Crystal & Space group & Method & Remark & Bulk modulus [GPa] \\
\hline
SrCa2Zn3 & P4/mmm & HSE06 hybrid DFT & - & 29 \\
BaLaZn2Ge2 & P-3m1 & SevenNet-l3i5 (machine-learned potential) & - & 49 \\
HfZrPtSe3STe2 & Cm & PET-OMat-S+D3(BJ) (machine-learned potential) & - & 37 \\
BaV2F6 & P-31m & DFT (PBEsol) & not the ground state & 66 \\
ordered InSb0.5P0.5 & Cm & DFT (PBEsol) & - & 52 \\
MgZn3SeTe3 & R3m & PET-MAD-S 1.6 (machine-learned potential) & - & 47 \\
MoPt2-type CrNi2 & Immm & DFT (PBEsol) & - & 259 \\
Ag2CdGeTeSe3 & Cm & MACE-MPA-0 (machine-learned potential) & - & 39 \\